Computed values

With r²SCAN with HSE06 band edges + a hydrogenic model with r²SCAN's band mass, we obtain for a F_O center in monoclinic WO3 (P21/c, no. 14) (4e site, 2 × W at avg. 1.91 Å, most favorable growth limit for this defect, Δμ(F) = -3.08 eV, Δμ(O) = -2.3 eV vs. the elements) (remark: not checked against measurements) a formation energy at the VBM for charge state 0 of 0.07 eV.
Calculations on a Ta_Dy center in cubic Dy2O3 (Ia-3, no. 206) (substituting at Wyckoff site 24d with 6 O around it at a mean 2.28 Å, best-case growth environment for doping, Ta and Dy chemical potentials 0 and -2.35 eV versus their elemental reservoirs) with r²SCAN with HSE06 band edges (remark: the guest's 4f shell is frozen; not checked against measurements) yield a formation energy at the VBM for charge state +2 of -7.26 eV, a formation energy at the VBM for charge state +1 of -2.65 eV, a formation energy at the VBM for charge state 0 of 1.97 eV, a formation energy at the VBM for charge state -1 of 7.10 eV, a formation energy at the VBM for charge state -2 of 12.77 eV and a formation energy with the Fermi level at midgap of -1.81 eV.
With r²SCAN+rVV10 with HSE06 band edges + a hydrogenic model with r²SCAN's band mass, we obtain for a P_S center in 3R-MoS2 (Wyckoff 3a site with 3 Mo neighbours, mean distance 2.40 Å, under the most favourable growth conditions, Δμ_P = -0.28 eV and Δμ_S = -0.9 eV relative to the elemental phases) (remark: not checked against measurements) a formation energy at the VBM for charge state 0 of 1.27 eV.
Calculations on a Mo_i center in ferroelectric LiTaO3 (R3c, no. 161) (at the chemical-potential limit giving the lowest formation energy, Δμ(Mo) = 0 eV (elemental reference)) with r²SCAN with HSE06 band edges (remark: a lower state may be missing; an unsure finite-size correction; the guest may have taken a host atom's site; not checked against measurements) yield a formation energy at the VBM for charge state +6 of -17.06 eV, a formation energy at the VBM for charge state +5 of -14.66 eV, a formation energy at the VBM for charge state +4 of -11.93 eV and a formation energy with the Fermi level at midgap of -1.07 eV.
Calculations on a H_i center in Aurivillius-phase SrBi2Ta2O9 (Cmc21, no. 36) (at the chemical-potential limit giving the lowest formation energy, Δμ(H) = -0.71 eV (elemental reference)) with r²SCAN with HSE06 band edges (remark: a lower state may be missing; not checked against measurements) yield a formation energy at the VBM for charge state +1 of -2.10 eV, a formation energy at the VBM for charge state -1 of 5.36 eV and a formation energy with the Fermi level at midgap of -0.22 eV.
With r²SCAN+rVV10 with HSE06 band edges, we obtain for a N_Sb center in AlSb (at the chemical-potential limit giving the lowest formation energy, Δμ(N) = -3.35 eV, Δμ(Sb) = -0.48 eV (elemental references)) (remark: not checked against measurements) a formation energy at the VBM for charge state 0 of 3.29 eV, a formation energy at the VBM for charge state -1 of 4.62 eV, a formation energy at the VBM for charge state -2 of 6.29 eV and a formation energy with the Fermi level at midgap of 3.29 eV.
With r²SCAN with HSE06 band edges, we obtain for a H_i center in monoclinic YAl3N4 (Cm, no. 8) (ordered phase of the alloy, optimal growth conditions for incorporation, H chemical potential -0.71 eV relative to its elemental reference) (remark: a lower state may be missing; not checked against measurements) a formation energy at the VBM for charge state +1 of -1.74 eV, a formation energy at the VBM for charge state -1 of 4.21 eV and a formation energy with the Fermi level at midgap of 0.11 eV.
Calculations on a C_i center in rhombohedral BaTiO3 (R3m, no. 160) (at the chemical-potential limit giving the lowest formation energy, Δμ(C) = 0 eV (elemental reference)) with r²SCAN with HSE06 band edges (remark: a lower state may be missing; not checked against measurements) yield a formation energy at the VBM for charge state -2 of 11.87 eV and a formation energy with the Fermi level at midgap of 1.87 eV.